First-principles data

| Crystal | Symmetry | System | Functional | Remark | Result |
|---|---|---|---|---|---|
| hafnium zirconium titanium selenide (HfZrTi2Se8) | C2/m | - | HSE06+D3(BJ) | - | calculated electronic band gap 0.41 eV |
| indium tin selenide (InSnSe3) | P-1 | (001) surface, 7.2 Å slab | HSE06 | - | electron affinity 3.33 eV |
| Mn5Fe2Ni3 | P4/mmm | - | PBEsol | without LO-TO splitting | maximum zone-center phonon frequency (no LO-TO splitting) 301 cm-1 |
| HfPd2Cu intermetallic | P4/mmm | neutral vacancy on the Pd sublattice, 32-atom host supercell, chemical potentials taken from the elemental phases | r2SCAN+SOC | doubtful: it includes the strain energy of another functional's geometry | E_f 2.46 eV |